Relaxed structures from a DFT study of Mg on In's site next to P on In's site in InP (F-43m)

They can include metastable forms and reference structures, such as a clean host or a free molecule. Learned potentials proposed many of the starting structures, and made any amorphous part.

A periodic cell (In126MgP129, charge +1), relaxed in DD-r2SCAN (10.3% exact exchange):
256
Lattice="-11.784 11.784 11.784 11.784 -11.784 11.784 11.784 11.784 -11.784" pbc="T T T"
P 13.223 10.338 -10.302
In 8.871 11.81 -8.858
In 11.817 8.859 -8.817
P 7.366 7.367 -7.362
P 10.309 10.314 -7.363
P 7.369 13.248 -7.37
P 13.256 7.359 -7.347
In 11.782 5.888 -5.879
In 17.672 5.893 -5.895
In 8.843 8.843 -5.89
In 5.899 11.782 -5.896
P 13.259 4.414 -4.413
P 4.422 7.369 -4.421
P 10.304 7.36 -4.413
P 7.365 10.312 -4.417
P 4.419 13.253 -4.416
In 11.784 2.944 -2.943
In 2.95 5.899 -2.943
In 8.825 5.881 -2.948
In 14.746 5.877 -2.944
In 5.894 8.839 -2.947
In 11.786 8.839 -2.95
In 2.947 11.774 -2.947
In 8.827 11.799 -2.948
In 5.865 14.757 -2.949
P 7.361 1.474 -1.472
P 13.257 1.473 -1.47
P 4.421 4.425 -1.468
P 10.307 4.416 -1.475
P 16.228 4.396 -1.475
P 1.478 7.367 -1.466
P 7.364 7.364 -1.474
P 13.263 7.358 -1.48
P 4.42 10.308 -1.47
P 10.306 10.318 -1.48
P 1.473 13.247 -1.47
P 7.345 13.278 -1.475
P 4.365 16.256 -1.484
In 5.892 0.015 0.015
In 11.783 0.012 0.012
In 2.935 2.945 -0.014
In 14.743 2.937 -0.002
In 8.835 2.951 0.004
In 0.003 5.889 0.004
In 5.897 5.894 0.004
In 11.788 5.888 -0.011
In 2.957 8.833 0.012
In 8.837 8.842 -0.011
In -0.003 11.773 0.004
In 5.885 11.79 -0.003
In 2.934 14.74 -0.009
P 22.124 1.412 1.412
P 1.462 16.258 1.422
P 4.366 19.159 1.419
P 7.361 -1.472 1.474
P 13.257 -1.47 1.473
P 4.409 1.478 1.478
P 10.31 1.49 1.491
P 16.224 1.463 1.463
P 1.472 4.413 1.477
P 7.37 4.425 1.486
P 13.259 4.415 1.468
P -1.474 7.364 1.476
P 4.437 7.365 1.494
P 10.31 7.363 1.462
P 1.475 10.308 1.476
P 7.363 10.312 1.47
P -1.473 13.255 1.477
P 4.41 13.27 1.465
P 7.353 16.212 1.464
P -1.466 19.161 1.499
In 11.784 -2.944 2.944
In 2.935 -0.014 2.945
In 14.743 -0.003 2.937
In -0.025 2.904 2.905
In 5.888 2.947 2.947
In 17.691 2.939 2.94
In -2.944 5.883 2.943
In 2.944 5.886 2.946
In 8.846 5.899 2.949
In 14.745 5.878 2.928
In -0.001 8.834 2.947
In 11.783 8.838 2.916
In 2.943 11.79 2.94
In 8.825 11.798 2.931
In 5.885 14.739 2.94
In -0.002 14.758 2.922
In 2.936 17.693 2.942
In 8.835 0.004 2.951
In 11.788 2.966 2.966
In 5.914 8.84 2.969
In -2.951 11.781 2.954
In -2.952 17.672 2.959
P 13.259 -4.413 4.414
P 4.421 -1.469 4.425
P 10.307 -1.475 4.416
P 16.228 -1.476 4.397
P 1.472 1.477 4.414
P 7.37 1.485 4.425
P 13.259 1.468 4.415
P -1.468 4.405 4.405
P 4.428 4.426 4.426
P 16.208 4.414 4.414
P -4.417 7.367 4.419
P 1.472 7.362 4.418
P 13.256 7.365 4.395
P -1.471 10.313 4.419
P 4.417 10.312 4.417
P 10.313 10.31 4.399
P 1.472 13.278 4.401
P 7.362 13.264 4.416
P -1.474 16.202 4.423
P 4.411 16.212 4.408
P 10.32 4.463 4.463
P 7.414 7.372 4.467
In 11.782 -5.879 5.889
In 17.672 -5.895 5.893
In 2.95 -2.944 5.899
In 8.825 -2.948 5.881
In 14.746 -2.944 5.877
In 0.003 0.004 5.889
In 5.897 0.004 5.894
In 11.788 -0.011 5.888
In -2.944 2.943 5.883
In 2.944 2.946 5.886
In 8.846 2.949 5.899
In 14.745 2.928 5.878
In -5.877 5.881 5.881
In -0.003 5.881 5.882
In 5.894 5.899 5.9
In 11.847 5.91 5.91
In -2.939 8.836 5.893
In 2.936 8.84 5.889
In 14.694 8.779 5.927
In 8.861 8.899 5.918
In -5.902 11.775 5.905
In 0.001 11.797 5.881
In 5.878 11.798 5.88
In 11.718 11.757 5.93
In -2.953 14.725 5.895
In 2.946 14.736 5.889
P 7.366 -7.362 7.367
P 13.256 -7.347 7.359
P 4.422 -4.422 7.369
P 10.304 -4.413 7.36
P 1.478 -1.466 7.368
P 7.364 -1.474 7.364
P 13.263 -1.48 7.359
P -1.474 1.475 7.364
P 4.437 1.494 7.365
P 10.31 1.462 7.363
P -4.417 4.419 7.367
P 1.472 4.418 7.363
P 13.256 4.395 7.365
P 7.414 4.467 7.373
P -7.347 7.368 7.368
P -1.467 7.363 7.363
P 4.41 7.364 7.364
P -4.413 10.312 7.366
P 1.469 10.318 7.361
P 7.346 10.312 7.367
P -1.472 13.258 7.364
P 4.421 13.26 7.368
P -4.44 16.183 7.367
P 10.481 7.517 7.517
P 13.079 10.134 7.544
In 8.843 -5.89 8.843
In 5.894 -2.947 8.839
In 11.786 -2.95 8.839
In 2.957 0.012 8.833
In 8.837 -0.011 8.843
In -0.001 2.947 8.835
In 11.783 2.915 8.838
In 5.914 2.969 8.841
In -2.939 5.893 8.837
In 2.936 5.889 8.84
In 14.694 5.926 8.779
In -5.873 8.846 8.846
In 0 8.84 8.841
In 5.866 8.838 8.838
P 11.76 8.828 8.829
In 8.889 11.736 8.787
In -2.942 11.788 8.843
In 2.942 11.786 8.836
In -5.925 14.707 8.842
In 5.932 14.697 8.843
In 11.817 -8.817 8.859
In 8.861 5.917 8.899
In -8.888 11.794 8.933
P 13.079 7.544 10.135
P 10.511 10.124 10.125
P 13.223 -10.303 10.338
P 10.309 -7.363 10.314
P 7.365 -4.417 10.313
P 4.42 -1.47 10.308
P 10.306 -1.48 10.318
P 1.475 1.476 10.308
P 7.363 1.47 10.312
P -1.471 4.419 10.313
P 4.417 4.417 10.313
P 10.313 4.398 10.31
P -4.413 7.366 10.312
P 1.469 7.36 10.318
P 7.345 7.366 10.312
P -7.359 10.311 10.311
P -1.47 10.318 10.318
P 4.415 10.314 10.314
P 7.435 13.205 10.304
In 8.889 8.787 11.736
Mg -11.742 11.749 11.749
In 8.871 -8.858 11.81
In 5.899 -5.896 11.783
In 2.947 -2.947 11.774
In 8.827 -2.949 11.799
In -0.003 0.004 11.773
In 5.885 -0.003 11.791
In 2.943 2.94 11.79
In 8.825 2.93 11.798
In -2.951 2.953 11.781
In -5.902 5.905 11.776
In 0.001 5.881 11.797
In 5.878 5.88 11.798
In 11.718 5.929 11.757
In -2.942 8.843 11.788
In 2.942 8.836 11.786
In -8.889 8.933 11.794
In 5.917 11.772 11.773
P 7.369 -7.37 13.248
P 1.473 -1.47 13.247
P 7.435 10.304 13.206
P 4.419 -4.416 13.253
P 7.345 -1.475 13.278
P -1.473 1.476 13.255
P 4.41 1.465 13.271
P 1.472 4.4 13.278
P 7.362 4.416 13.264
P -1.472 7.364 13.258
P 4.421 7.368 13.261
In 2.934 -0.009 14.74
In 5.885 2.94 14.739
In -2.953 5.895 14.725
In 2.946 5.889 14.736
In -5.925 8.842 14.707
In 5.932 8.842 14.697
In 5.865 -2.949 14.758
In -0.002 2.922 14.759
P 7.353 1.464 16.212
P -1.474 4.423 16.202
P 4.411 4.408 16.212
P -4.44 7.367 16.183
P 4.365 -1.484 16.257
P 1.462 1.422 16.258
In 2.936 2.942 17.693
In -2.952 2.959 17.672
P 4.366 1.419 19.159
P -1.466 1.499 19.161

A periodic cell (In126MgP129, net moment 1 μB), relaxed in DD-r2SCAN (10.3% exact exchange):
256
Lattice="-11.784 11.784 11.784 11.784 -11.784 11.784 11.784 11.784 -11.784" pbc="T T T"
P 7.363 7.363 -7.363
P 13.266 7.356 -7.356
P 10.33 10.302 -7.373
P 7.414 13.243 -7.415
In 11.78 5.888 -5.889
In 8.839 8.837 -5.896
In 5.917 11.782 -5.917
P 7.355 4.413 -4.408
P 13.255 4.415 -4.416
P 4.41 7.345 -4.409
P 10.307 7.365 -4.418
P 7.365 10.306 -4.422
In 17.648 2.964 -2.964
In 2.957 11.787 -2.958
In 5.894 14.733 -2.953
In 2.937 5.863 -2.934
In 8.829 5.887 -2.946
In 14.722 5.896 -2.945
In 5.887 8.827 -2.949
In 11.78 8.839 -2.945
In 8.836 11.78 -2.944
In 2.948 17.694 -2.947
P 7.358 1.47 -1.471
P 13.25 1.469 -1.471
P 19.112 1.486 -1.485
P 4.356 4.339 -1.458
P 10.307 4.418 -1.473
P 16.193 4.423 -1.468
P 7.337 7.337 -1.468
P 1.476 7.366 -1.475
P 13.253 7.367 -1.471
P 4.419 10.31 -1.479
P 10.303 10.304 -1.47
P 1.479 13.257 -1.48
P 7.363 13.258 -1.477
P 4.42 16.208 -1.479
P 1.485 19.167 -1.454
In 11.775 -0.005 0.003
In 17.653 0.006 -0.005
In 2.861 2.862 0.035
In 8.831 2.939 -0.005
In 14.718 2.946 0.001
In 5.85 5.843 -0.007
In 11.779 5.891 -0.001
In 2.948 8.84 0
In 8.821 8.821 -0.005
In 0.004 11.788 0.002
In 5.889 11.784 -0.005
In 11.786 11.779 0
In 2.948 14.734 -0.006
In 0.01 17.681 -0.006
P 22.166 1.383 1.272
P 7.376 -1.473 1.48
P 13.252 -1.478 1.478
P 19.131 -1.467 1.468
P 4.419 1.448 1.471
P 10.313 1.481 1.479
P 16.193 1.474 1.477
P 1.467 4.432 1.466
P 7.361 4.414 1.473
P 13.253 4.421 1.475
P 19.161 4.405 1.47
P -1.475 7.372 1.476
P 4.419 7.359 1.47
P 10.305 7.362 1.471
P 1.477 10.312 1.476
P 7.358 10.307 1.466
P -1.477 13.254 1.476
P 4.416 13.256 1.469
P 1.473 16.203 1.472
P 4.432 19.133 1.486
P -1.452 19.157 1.48
In 2.957 -0.03 2.942
In 8.842 0.003 2.948
In 20.665 -0.043 2.897
In 0.041 2.896 2.89
In 5.885 2.938 2.938
In 17.679 2.939 2.943
In -2.941 5.888 2.943
In 8.833 5.892 2.948
In 14.729 5.89 2.948
In 0 8.845 2.95
In 5.895 8.833 2.946
In 11.783 8.834 2.943
In 8.835 11.78 2.935
In -0.004 14.731 2.944
In 5.89 14.728 2.941
In -2.944 17.681 2.945
In 2.951 17.669 2.949
In 0.039 20.623 2.943
In 11.783 -2.956 2.956
In 17.667 -2.954 2.953
In 14.72 -0.003 2.951
In 11.778 2.96 2.959
In 2.951 5.895 2.951
In -2.959 11.79 2.958
In 2.951 11.785 2.951
P 7.373 -4.422 4.422
P 13.257 -4.433 4.43
P 4.431 -1.483 4.427
P 10.316 -1.47 4.421
P 16.201 -1.475 4.421
P 1.481 1.452 4.409
P 7.366 1.479 4.421
P 13.255 1.479 4.423
P -1.462 4.363 4.365
P 4.422 4.418 4.419
P 10.314 4.444 4.441
P 16.211 4.416 4.416
P -4.415 7.358 4.415
P 1.472 7.363 4.418
P 7.372 7.371 4.43
P 13.258 7.365 4.418
P -1.479 10.311 4.421
P 4.426 10.308 4.425
P 10.304 10.311 4.406
P 1.468 13.255 4.416
P 7.361 13.252 4.411
P -1.478 16.203 4.42
P 4.419 16.195 4.422
In 5.888 -5.888 5.886
In 14.73 -2.956 5.9
In 2.951 -2.949 5.896
In 8.842 -2.943 5.89
In 0.002 -0.001 5.895
In 5.899 0.002 5.895
In 11.785 0.003 5.895
In -2.938 2.936 5.882
In 2.946 2.944 5.886
In 8.839 2.956 5.895
In 14.73 2.953 5.892
In -5.896 5.899 5.896
In -0.001 5.862 5.863
In 5.896 5.894 5.894
In 11.783 5.931 5.924
In -2.957 8.842 5.896
In 2.948 8.837 5.896
In 8.853 8.845 5.901
In 14.709 8.854 5.904
In -5.94 11.811 5.942
In -0.008 11.786 5.892
In 5.903 11.782 5.9
In 11.798 11.758 5.882
In -2.959 14.729 5.893
In 2.939 14.727 5.889
In -5.895 17.665 5.895
P 16.22 1.472 7.344
P -4.413 4.413 7.35
P -1.472 7.345 7.34
P 4.42 -4.421 7.371
P 10.318 -4.415 7.36
P 1.475 -1.473 7.366
P 7.37 -1.473 7.368
P 13.26 -1.472 7.364
P -1.471 1.469 7.366
P 4.421 1.478 7.364
P 10.311 1.477 7.366
P 1.475 4.415 7.36
P 7.374 4.435 7.376
P 13.259 4.429 7.369
P -7.363 7.376 7.364
P 4.43 7.371 7.372
P 10.327 7.427 7.43
P -4.431 10.31 7.366
P 1.467 10.308 7.361
P 7.39 10.319 7.389
P -7.436 13.221 7.437
P -1.48 13.257 7.364
P 4.41 13.25 7.36
In 8.818 -5.865 8.82
In 5.888 -2.939 8.84
In 11.787 -2.942 8.839
In 2.947 0.004 8.839
In 8.84 0.003 8.84
In 0.004 2.944 8.84
In 11.787 2.95 8.837
In 5.896 2.955 8.839
In -2.944 5.888 8.831
In 2.949 5.894 8.836
In 8.852 5.909 8.849
In -0.009 8.826 8.826
In 5.904 8.846 8.847
In -2.958 11.781 8.837
In 2.935 11.782 8.836
In 8.838 11.854 8.829
In -5.92 14.696 8.816
In -0.008 14.727 8.838
In 11.725 -8.853 8.856
In -5.909 8.856 8.865
In 11.864 8.921 8.861
Mg -8.9 11.751 8.906
P 10.293 -7.327 10.297
P 7.358 -4.41 10.316
P 4.417 -1.469 10.314
P 10.314 -1.471 10.314
P 1.48 1.478 10.315
P 7.365 1.476 10.311
P -1.472 4.416 10.307
P 4.44 4.443 10.315
P 10.315 4.421 10.315
P -4.413 7.359 10.303
P 1.47 7.363 10.305
P 7.426 7.427 10.329
P -7.38 10.324 10.306
P -1.475 10.305 10.304
P 4.411 10.309 10.309
P 10.422 10.539 10.42
P 11.699 -11.691 11.736
In 8.817 -8.816 11.719
In 5.893 -5.894 11.785
In 11.777 -5.874 11.78
In 2.948 -2.948 11.787
In 8.835 -2.937 11.787
In 5.891 0.004 11.787
In -2.943 2.943 11.782
In 8.84 2.947 11.786
In 2.96 2.957 11.784
In -5.882 5.89 11.781
In -0.001 5.889 11.782
In 5.926 5.925 11.785
In -8.788 8.848 11.787
In -2.948 8.834 11.781
In 2.937 8.836 11.784
In 8.901 8.905 11.827
In -5.896 11.748 11.766
P -10.303 10.311 13.239
P 4.423 -4.422 13.262
P 1.476 -1.475 13.258
P 7.361 -1.47 13.261
P -1.47 1.471 13.254
P 4.421 1.477 13.259
P -4.414 4.413 13.257
P 1.475 4.42 13.254
P 7.368 4.424 13.258
P -1.47 7.364 13.255
P 4.418 7.366 13.254
In 5.889 -2.94 14.741
In 2.949 -0.001 14.737
In 0.009 2.939 14.729
In 5.892 2.949 14.738
In -2.942 5.892 14.727
In 2.947 5.886 14.733
In -5.881 8.833 14.729
P 4.419 -1.47 16.214
P 1.476 1.474 16.205
P 7.345 1.467 16.22
P -1.467 4.42 16.196
P 4.41 4.415 16.209
In 2.972 2.913 17.702
In -2.957 2.957 17.653
In 0.007 5.867 17.695
P 1.495 -1.433 19.148
P -1.477 1.481 19.11
P -4.424 4.422 19.142
P 1.466 4.376 19.176
P 1.229 1.333 22.217

A periodic cell (In126MgP129, charge -1), relaxed in DD-r2SCAN (10.3% exact exchange):
256
Lattice="-11.784 11.784 11.784 11.784 -11.784 11.784 11.784 11.784 -11.784" pbc="T T T"
In 8.897 11.719 -8.88
P 7.366 7.363 -7.363
P 13.265 7.357 -7.356
P 10.354 10.278 -7.382
P 7.42 13.239 -7.421
In 11.784 5.895 -5.895
In 8.854 8.84 -5.905
In 5.922 11.786 -5.92
P 7.351 4.411 -4.405
P 13.251 4.416 -4.416
P 4.416 7.352 -4.411
P 10.307 7.362 -4.416
P 7.371 10.307 -4.427
P 4.437 13.256 -4.439
In 17.659 2.953 -2.953
In 5.893 8.832 -2.952
In 2.958 11.788 -2.956
In 5.894 14.734 -2.951
In 11.776 2.944 -2.946
In 2.942 5.869 -2.937
In 8.829 5.886 -2.946
In 14.723 5.893 -2.945
In 11.783 8.84 -2.95
In 8.838 11.781 -2.947
In 2.945 17.703 -2.931
P 7.352 1.468 -1.467
P 13.252 1.47 -1.471
P 19.126 1.482 -1.483
P 4.352 4.34 -1.454
P 10.305 4.416 -1.47
P 16.194 4.422 -1.469
P 7.337 7.339 -1.468
P 1.476 7.364 -1.473
P 13.252 7.367 -1.471
P 4.42 10.309 -1.478
P 10.303 10.303 -1.47
P 1.479 13.258 -1.478
P 7.365 13.257 -1.476
P 4.422 16.206 -1.477
P 1.506 19.175 -1.43
In 11.773 -0.002 0.001
In 17.663 0.013 -0.011
In 8.825 2.937 -0.004
In 14.722 2.945 0.003
In 5.849 5.842 -0.009
In 11.778 5.89 -0.001
In 2.946 8.838 0
In 8.822 8.821 -0.004
In 0.001 11.789 0
In 5.889 11.785 -0.004
In 11.783 11.782 0
In 2.945 14.74 -0.001
In 0.009 17.696 -0.004
In 2.867 2.859 0.058
P 7.365 -1.473 1.481
P 13.253 -1.473 1.474
P 4.404 1.428 1.495
P 10.309 1.479 1.48
P 16.197 1.473 1.478
P 1.466 4.438 1.474
P 7.353 4.408 1.475
P 13.252 4.419 1.476
P -1.475 7.37 1.478
P 4.418 7.359 1.471
P 10.304 7.36 1.472
P 1.472 10.312 1.473
P 7.359 10.307 1.467
P -1.477 13.255 1.479
P 4.416 13.258 1.47
P 1.474 16.209 1.475
P 4.423 19.14 1.485
P -1.43 19.165 1.505
In 11.781 -2.948 2.948
In 2.892 -0.127 2.879
In 8.833 -0.001 2.947
In 0.066 2.883 2.908
In 5.873 2.923 2.937
In 17.68 2.942 2.946
In -2.944 5.889 2.948
In 8.829 5.886 2.945
In 5.895 8.832 2.946
In 11.781 8.833 2.947
In 2.944 11.786 2.946
In 8.835 11.779 2.94
In -0.001 14.737 2.944
In 5.892 14.729 2.944
In -2.93 17.689 2.943
In 0.136 20.68 2.883
In 17.673 -2.952 2.952
In 14.723 0 2.951
In 11.776 2.958 2.959
In 2.95 5.894 2.954
In 14.727 5.889 2.951
In -0.003 8.843 2.951
In -2.959 11.79 2.96
In 2.957 17.676 2.956
P 7.374 -4.425 4.425
P 13.26 -4.418 4.417
P 4.426 -1.483 4.424
P 10.313 -1.47 4.421
P 16.204 -1.473 4.421
P 1.508 1.429 4.405
P 7.365 1.478 4.424
P 13.255 1.479 4.425
P -1.458 4.362 4.364
P 4.422 4.416 4.421
P 10.312 4.442 4.441
P 16.209 4.416 4.421
P -4.416 7.361 4.421
P 1.471 7.363 4.422
P 7.37 7.366 4.427
P 13.257 7.363 4.42
P -1.481 10.31 4.425
P 4.415 10.306 4.416
P 10.304 10.309 4.409
P -4.44 13.25 4.438
P 1.467 13.256 4.418
P 7.363 13.254 4.413
P -1.478 16.201 4.425
P 4.422 16.192 4.426
In 5.893 -5.894 5.893
In 2.957 -2.956 5.89
In 14.733 -2.953 5.899
In 8.839 -2.944 5.893
In 0.002 -0.002 5.881
In 5.888 -0.003 5.886
In 11.783 0.002 5.895
In -2.936 2.934 5.879
In 2.945 2.93 5.88
In 8.836 2.954 5.896
In 14.727 2.956 5.898
In -5.899 5.901 5.901
In -0.006 5.861 5.864
In 5.894 5.89 5.894
In 11.779 5.931 5.927
In -2.963 8.846 5.905
In 2.946 8.836 5.898
In 8.85 8.84 5.9
In 14.707 8.853 5.909
In -5.945 11.813 5.948
In -0.008 11.787 5.894
In 5.888 11.784 5.886
In 11.789 11.765 5.894
In -2.96 14.729 5.896
In 2.94 14.729 5.893
In -5.891 17.668 5.894
P -4.412 4.411 7.349
P -1.474 7.346 7.344
P 4.423 -4.424 7.374
P 10.315 -4.414 7.362
P 1.476 -1.476 7.361
P 7.366 -1.47 7.367
P 13.26 -1.471 7.365
P -1.469 1.467 7.364
P 4.424 1.476 7.368
P 10.312 1.478 7.368
P 1.475 4.411 7.357
P 7.374 4.435 7.378
P 13.259 4.434 7.375
P -7.365 7.376 7.369
P 4.426 7.366 7.373
P 10.329 7.426 7.43
P -4.441 10.308 7.376
P 1.466 10.308 7.364
P 7.36 10.311 7.358
P -1.482 13.255 7.368
P 4.41 13.252 7.363
In 11.788 -8.833 8.836
In 8.83 -5.877 8.831
In 5.89 -2.94 8.839
In 11.787 -2.946 8.84
In 2.945 0 8.835
In 8.838 0.002 8.84
In 0.003 2.942 8.837
In 5.897 2.953 8.84
In 11.787 2.953 8.84
In -2.947 5.887 8.834
In 2.946 5.889 8.834
In -0.01 8.827 8.829
In 5.903 8.843 8.845
In -2.964 11.781 8.841
In 2.939 11.781 8.838
In 8.829 11.804 8.82
In -5.927 14.695 8.821
In 8.853 5.911 8.851
In -5.925 8.86 8.885
In 11.878 8.907 8.877
Mg -8.903 11.733 8.915
P 10.3 -7.343 10.297
P 7.36 -4.41 10.314
P 4.417 -1.47 10.313
P 10.312 -1.472 10.313
P 1.479 1.476 10.314
P 7.367 1.476 10.314
P -1.471 4.415 10.307
P 4.438 4.44 10.316
P 10.317 4.423 10.318
P -4.415 7.357 10.305
P 1.47 7.362 10.307
P 7.425 7.425 10.331
P -7.399 10.305 10.331
P -1.478 10.305 10.307
P 4.414 10.308 10.311
P 10.398 10.486 10.398
P 11.009 -11 11.039
In 8.809 -8.807 11.763
In 5.879 -5.879 11.784
In 11.768 -5.884 11.774
In 2.941 -2.943 11.787
In 8.835 -2.94 11.79
In 5.89 0.004 11.787
In -2.945 2.945 11.784
In 2.959 2.955 11.784
In 8.842 2.951 11.787
In -5.894 5.901 11.788
In -0.003 5.89 11.784
In 5.927 5.924 11.782
In -2.957 8.837 11.786
In 2.94 8.836 11.783
In 8.912 8.889 11.844
In -5.918 11.751 11.767
In -8.859 8.918 11.886
P 10.373 -10.373 13.101
P -10.443 10.443 13.114
P 7.349 -7.349 13.262
P 4.413 -4.412 13.265
P 1.471 -1.471 13.26
P 7.361 -1.47 13.263
P -1.472 1.472 13.257
P 4.421 1.477 13.261
P -4.418 4.417 13.255
P 1.474 4.419 13.255
P 7.373 4.429 13.26
P -1.473 7.365 13.255
P 4.42 7.367 13.254
P 7.348 10.314 13.251
In 5.888 -2.939 14.744
In 2.947 0 14.74
In 0.009 2.939 14.734
In 5.897 2.951 14.735
In -2.945 5.889 14.728
In 2.949 5.888 14.73
In -5.89 8.826 14.735
P 4.417 -1.47 16.217
P 1.476 1.473 16.208
P -1.47 4.419 16.197
P 4.416 4.417 16.204
In -2.945 2.945 17.668
In 2.976 2.918 17.698
In 0.003 5.888 17.675
P 1.49 -1.44 19.146
P -1.472 1.48 19.128
P -4.42 4.417 19.148
P 1.48 4.416 19.137
P 4.34 1.436 19.225
P 1.274 1.36 22.201
